DFT results

## Pb5SeS4 in C2/m
r2SCAN+rVV10 results
occupation n_6s per Pb atom: 1.9
DOS-weighted average of E − E_VBM over occupied Pb 6s states: -7.48 eV
occupation n_6p per Pb atom: 1.5
occupation n_4p per Se atom: 4.6
DOS-weighted average of E − E_VBM over occupied Se 4p states: -2.56 eV
occupation n_3p per S atom: 4.7

## Pd9 Ta2 Te1 in P4/mmm
DFT (r2SCAN) results
occupation n_5d per Ta atom: 3.6
centre of gravity of the occupied Ta 5d states with respect to the Fermi energy: -3.95 eV
occupation n_4d per Pd atom: 9.2
centre of gravity of the occupied Pd 4d states with respect to the Fermi energy: -3.66 eV
occupation n_5s per Te atom: 1.8
centre of gravity of the occupied Te 5s states with respect to the Fermi energy: -12.17 eV

## Sr2Pt4InGe3 in P-4m2
DFT (r2SCAN) results
occupation n_5d per Pt atom: 9.1
centre of gravity of the occupied Pt 5d states with respect to the Fermi energy: -3.55 eV
occupation n_5s per In atom: 1.3
centre of gravity of the occupied In 5s states with respect to the Fermi energy: -5.91 eV
occupation n_5p per In atom: 2.1
centre of gravity of the occupied In 5p states with respect to the Fermi energy: -3.50 eV

## Ga1 Mn2 Se4 in Fd-3m
DFT (r2SCAN) results
occupation n_3d per Mn atom: 5.3
centre of gravity of the occupied Mn 3d states with respect to the Fermi energy: -3.49 eV
occupation n_4s per Ga atom: 1.1
centre of gravity of the occupied Ga 4s states with respect to the Fermi energy: -7.99 eV
occupation n_4p per Ga atom: 1.7
occupation n_4p per Se atom: 4.7

## Ge2 In6 Rh1 in P-62m
DFT (r2SCAN) results
occupation n_4d per Rh atom: 8.5
centre of gravity of the occupied Rh 4d states with respect to the Fermi energy: -2.51 eV
occupation n_5s per In atom: 1.2
centre of gravity of the occupied In 5s states with respect to the Fermi energy: -5.03 eV
occupation n_5p per In atom: 1.7
centre of gravity of the occupied In 5p states with respect to the Fermi energy: -4.09 eV

## Fe2 Pd3 in Cmcm
DFT (r2SCAN) results
occupation n_3d per Fe atom: 6.4
centre of gravity of the occupied Fe 3d states with respect to the Fermi energy: -3.80 eV
occupation n_4d per Pd atom: 9.4
centre of gravity of the occupied Pd 4d states with respect to the Fermi energy: -3.33 eV

## Ca1 Co1 O6 Te1 in Cc
r2SCAN+U results
occupation n_3d per Co atom: 6.9
DOS-weighted average of E − E_VBM over occupied Co 3d states: -3.29 eV
occupation n_5s per Te atom: 0.7
DOS-weighted average of E − E_VBM over occupied Te 5s states: -9.15 eV
occupation n_5p per Te atom: 1.2
DOS-weighted average of E − E_VBM over occupied Te 5p states: -5.20 eV

## Al1 Fe2 Rh5 in Pbam
DFT (r2SCAN) results
occupation n_3d per Fe atom: 6.4
centre of gravity of the occupied Fe 3d states with respect to the Fermi energy: -3.65 eV
occupation n_4d per Rh atom: 8.4
centre of gravity of the occupied Rh 4d states with respect to the Fermi energy: -2.67 eV
occupation n_3p per Al atom: 2.2
centre of gravity of the occupied Al 3p states with respect to the Fermi energy: -3.83 eV

## Ni5 S8 in F-43m
DFT (r2SCAN) results
occupation n_3d per Ni atom: 8.5
centre of gravity of the occupied Ni 3d states with respect to the Fermi energy: -3.02 eV
occupation n_3p per S atom: 4.5
centre of gravity of the occupied S 3p states with respect to the Fermi energy: -4.18 eV

## Ba1 Ca1 Ga1 Ge1 in Amm2
DFT (r2SCAN) results
occupation n_5p per Ba atom: 6.0
centre of gravity of the occupied Ba 5p states with respect to the Fermi energy: -13.73 eV
occupation n_4s per Ga atom: 1.4
centre of gravity of the occupied Ga 4s states with respect to the Fermi energy: -5.82 eV
occupation n_4p per Ga atom: 2.8
centre of gravity of the occupied Ga 4p states with respect to the Fermi energy: -1.72 eV

## Ca2Ir2O7 in Fd-3m
DFT (r2SCAN) results
occupation n_5d per Ir atom: 6.4
centre of gravity of the occupied Ir 5d states with respect to the Fermi energy: -4.21 eV
occupation n_2p per O atom: 5.0
centre of gravity of the occupied O 2p states with respect to the Fermi energy: -3.56 eV

## ordered YSb0.5P0.5 in R-3m
r2SCAN+rVV10 results
occupation n_4d per Y atom: 2.0
occupation n_5s per Sb atom: 1.5
centre of gravity of the occupied Sb 5s states with respect to the Fermi energy: -8.96 eV
occupation n_5p per Sb atom: 3.9
centre of gravity of the occupied Sb 5p states with respect to the Fermi energy: -2.04 eV
occupation n_3p per P atom: 4.0